Computed values

In5AlN5As (P3m1), point defect Zn_Al, 1 in 4 by HSE06 hybrid DFT (remark: doubtful: the moment doesn't fit the electron count, so bands are partly filled on this k-mesh) → theoretical HOMO-LUMO gap 0.000 eV, total spin moment per cell 0.500 μB, maximum local spin moment 0.169 μB
strontium hafnate (SrHfO3) (R-3c) by DD-r²SCANH → theoretical largest spacing between adjacent energy levels near the Fermi level 6.869 eV, theoretical HOMO-LUMO gap 6.869 eV [experiment: SrHfO3 (cubic perovskite, Pm-3m): band gap 6.1 eV]
ordered Ga0.5Al0.5N (010) surface (Pna21), 15.7 Å film by TASK → conduction band minimum below the vacuum level 1.89 eV
Sn6Ge3Si (Cm), neutral Sn vacancy (site 3 of 6), 30-atom cell by r²SCAN+SOC → mean density of states in a window of roughly ±0.4 eV centred on E_F 0.241 states/eV per atom
TaAs2, (101) film, about 10 Å thick, with P for the outermost As by HSE06 hybrid DFT → mean density of states in a window of roughly ±0.2 eV centred on E_F 0.353 states/eV per atom
YZr2N3 (10-10) surface (P-3m1), 14.2 Å film by BEEF-vdW (remark: doubtful: it includes the strain energy of another functional's geometry) → surface energy σ 2.65 J m-2
ordered Cd0.8Zn0.2Te (I-4m2), neutral point defect Vac_Cd (site 2 of 2), 30-atom cell by r2SCAN meta-GGA → average outward movement of the atoms coordinating the defect site -0.211 Å, maximum displacement of a host atom from its unrelaxed position 0.256 Å
RuIr3 (0001) surface (P63/mmc), 10.9 Å film by optB88-vdW → mean density of states in a window of roughly ±0.2 eV centred on E_F 1.216 states/eV per atom
RuRh2Co (110) surface (P4/mmm), 3.7 Å film by r2SCAN meta-GGA (remark: doubtful) → workfunction 4.83 eV
La2Ni2Ga (100) surface (Cmmm), 5.9 Å film by r2SCAN meta-GGA → average nearest-neighbor distance 2.614 Å, film thickness (nucleus to nucleus) 4.021 Å, shortest nearest-neighbor distance 2.465 Å
W2Mo3S2Se8 (Cm), ultrathin sheet, 2 layers by r²SCAN+D3(BJ) (remark: doubtful) → VBM depth below vacuum 5.30 eV
Ta2InSe2S2 (Imm2), (100) surface, 8.5 Å film by DFT-LDA → theoretical E_gap 0.00 eV
V2Ru (I4/mmm), neutral B interstitial, 27-atom cell by DFT-LDA → mean density of states in a window of roughly ±0.4 eV centred on E_F 0.886 states/eV per atom
Sc2Pd8Te (P4/mmm) by r²SCAN+D3(BJ)+SOC → mean density of states in a window of roughly ±0.4 eV centred on E_F 0.295 states/eV per atom
PtAu3 (11-20) surface (R-3m), 7.1 Å film by EAM (force field) → surface energy σ 0.74 J m-2
Cs2MnF2Cl4 (100) surface (I4/mmm), 13.8 Å film by HISS → VBM depth below vacuum 8.15 eV
Tl2Cu2ZrS4 (P-1), point defect Se_S (3-fold site), 1 in 12 by HSE06 hybrid DFT → theoretical largest spacing between adjacent energy levels near the Fermi level 1.188 eV, theoretical HOMO-LUMO gap 1.188 eV
InAl3P3As (010) surface (Cm), 6.0 Å film by r2SCAN meta-GGA → surface energy σ 0.95 J m-2
Cu3PSe4 (I-42m), As substituting for P, 1 in 4 by GGA-PBEsol → substitutional energy 0.13 eV
V3C2 (Cmcm), point defect Ti_V (4-fold site), 1 in 18 by HSE06 hybrid DFT → substitutional energy -0.04 eV
KBr2 (C2/m) by r2SCAN meta-GGA → V/N 38.9 A^3/atom
NbNi4 (001) surface (Imma), 12.2 Å film by r²SCAN+rVV10 → mean density of states in a window of roughly ±0.2 eV centred on E_F 0.751 states/eV per atom
ScHf3Al8 (P3m1) by HISS → mean density of states in a window of roughly ±0.4 eV centred on E_F 0.302 states/eV per atom
ScPdSi (001) surface (Pnma), 3.7 Å film by SevenNet-l3i5 (machine-learned potential) → surface energy σ 1.53 J m-2
Sr2CuO2At (R-3m), point defect Ni_Cu, 1 in 4 by r2SCAN meta-GGA → total spin moment per cell 1 μB, maximum local spin moment 0.840 μB
ordered Sn0.0625Ge0.0625Si0.875 (I-4m2), neutral point defect Vac_Si (next to 1 Ge and 3 Si), 32-atom cell by GGA-PBEsol → average outward movement of the atoms coordinating the defect site -0.113 Å, maximum displacement of a host atom from its unrelaxed position 0.317 Å
NaIn2I3 (Immm), (001) surface, 7.2 Å film by GW (G0W0 from PBEsol) → theoretical minimum direct band gap 3.324 eV
V4SbSe8 (001) surface (F-43m), 15.3 Å film by HISS → maximum local spin moment 2.092 μB
rock-salt scandium arsenide (001) surface, 10.8 Å film by HSE06 hybrid DFT (remark: doubtful: it includes the strain energy of another functional's geometry) → surface energy σ 0.71 J m-2
platinum disulfide (PtS2) (Pbca), ultrathin sheet, 4 layers by DFT-LDA → conduction band minimum below the vacuum level 4.40 eV
Sn3GeO8 (Pmmm), neutral Sn vacancy (site 1 of 3), 24-atom cell by SCAN → total spin moment per cell 4 μB, maximum local spin moment 0.579 μB
Y3Mn2Ge7 (P2/m), neutral point defect Vac_Mn, 24-atom cell, from the pure elements by HSE06 hybrid DFT (remark: doubtful: it includes the strain energy of another functional's geometry) → formation enthalpy -5.18 eV